Computed values

## Na2PdP2O7 (C2/c)
HSE06 results
calculated band gap: 3.70 eV

## monoclinic K₂TcBr₂Cl₄ (C2/m, #12)
HSE06 results
calculated band gap: 3.14 eV

## tetragonal Ca₂Rh₃ZnGa₄ (P-4m2, #115)
r²SCAN results
calculated band gap: 0.00 eV

## orthorhombic Fe₆Pd₅Pt (Immm, #71)
r²SCAN results
calculated band gap: 0.00 eV

## orthorhombic BaSrZnSe₃ (Pnma, #62)
HSE06 results
calculated band gap: 2.78 eV

## cubic Cd₇ZnTe₈ (F-43m, #216)
HSE06 results
calculated band gap: 1.61 eV

## cubic Li₂PtSb (F-43m, #216)
r²SCAN results
calculated band gap: 0.00 eV

## monoclinic C₇H₅BrO₂ (P2₁/c, #14)
r²SCAN+rVV10 results
calculated band gap: 3.38 eV

## NaAg3Br4 (I-42m)
r²SCAN+rVV10 results
calculated band gap: 2.01 eV

## monoclinic GaV₃O₉ (C2/c, #15)
GW (G0W0 from r²SCAN) results
calculated band gap: 4.55 eV

## orthorhombic barium carbonate (Pnma, #62)
HSE06 results
calculated band gap: 6.28 eV

## Rh6CuIn5 (Cmmm)
HSE06 results
calculated band gap: 0.00 eV

## orthorhombic AcH(CN₂) (Cmcm, #63)
HSE06 results
calculated band gap: 4.59 eV

## monoclinic Tl₂Mn₃F₈ (C2/m, #12)
HSE06 results
calculated band gap: 4.24 eV

## monoclinic Ca₂RuF₈ (C2/m, #12)
HSE06 results
calculated band gap: 2.90 eV

## cubic hafnium pyrophosphate (Pa-3, #205)
HSE06 results
calculated band gap: 7.25 eV

## C15H16O2 (P21)
HSE06 results
calculated band gap: 4.85 eV

## Cu2Sb2Se5 (C2/m)
HSE06 results
calculated band gap: 0.00 eV

## monoclinic V₂Te₃ (C2/m, #12)
HSE06 results
calculated band gap: 0.00 eV

## hexagonal ScVC₂ (P6₃/mmc, #194)
HSE06 results
calculated band gap: 0.00 eV

## triclinic C₁₉H₁₅OP (P-1, #2)
HSE06 results
calculated band gap: 3.19 eV

## rhombohedral lithium hexafluoroantimonate(V) (R-3, #148)
GW (G0W0 from r²SCAN) results
calculated band gap: 10.60 eV

## tetragonal CaMg₄Sn₂ (P4₂/mnm, #136)
r²SCAN results
calculated band gap: 0.00 eV

## monoclinic Cd₇(HPO₄)₂(PO₄)₂(SeO₃)₂ (P2₁/c, #14)
r²SCAN results
calculated band gap: 3.51 eV

## FeTi2(PO4)3 (R-3c)
HSE06 results
calculated band gap: 0.48 eV

## triclinic CsTlSiSe₃ (P-1, #2)
r²SCAN+rVV10 results
calculated band gap: 2.23 eV

## triclinic C₂₈H₁₆Cu₂FeN₁₂ (P-1, #2)
HSE06 results
calculated band gap: 2.72 eV

## tetragonal PbFe₂PaO₈ (I-4m2, #119)
r²SCAN+U results
calculated band gap: 0.00 eV

## monoclinic K₂Ac₂NpS₆ (C2/m, #12)
HSE06 results
calculated band gap: 2.80 eV

## monoclinic PrNd₂Pm₃N₆ (C2/m, #12)
HSE06 results
remark: 4f levels left out
calculated band gap: 0.58 eV

## tetragonal Pd₆AlSb (P4/mmm, #123)
HSE06 results
calculated band gap: 0.00 eV

## Ba2CuAg (Amm2)
r²SCAN results
calculated band gap: 0.00 eV